r²SCAN+SOC gives a Cs₂BiF₆(10-10) slab (P-3m1) (16.8 Å film) (remark: doubtful: it includes the strain energy of another functional's geometry) a surface energy γ of 0.17 J/m².
HSE12 gives the (100) surface of Pb2SeTe (P4/nmm) (8.9 Å film) a valence band maximum below the vacuum level of 5.00 eV.
GGA-PBEsol gives a Zr₆C₃O₂(110) slab (C2/m) (9.4 Å film) a density of states within about 0.2 eV of the Fermi energy of 0.568 states/eV per atom.
r²SCAN gives Ti3MnO8 (Cm) a Debye temperature from elastic constants of 641.1 K.
LDA gives As at the Si position (As_Si) (next to 3 Ge and 1 Si) in Sn₃Ge₂Si₂ (P1) (1 in 8) (remark: doubtful) a ΔE_sub of 0.26 eV.
r²SCAN gives a neutral F interstitial (Fᵢ) in FrTl₂F₇ (Cmmm) (30-atom cell) a total spin moment ms of the cell of 1 μB and a max. atomic spin moment ms of 0.669 μB.
WC gives CaHgI₂ (R-3m) (remark: doubtful: it relaxed to a cell whose proportions differ from the given one's by over 8%) a c13 of 5.80 GPa, a c33 of 15.09 GPa, a c44 of 6.74 GPa, a Poisson's ratio (Voigt–Reuss–Hill average) of 0.229, an aggregate compressional wave velocity VP of 1.854 km/s and a transverse sound velocity vt of the polycrystalline aggregate of 1.099 km/s.
MACE-MPA-0 (machine-learned potential) gives Al3InAsSb3 (Cm) a cell volume per atom of 29.5 Å³/atom.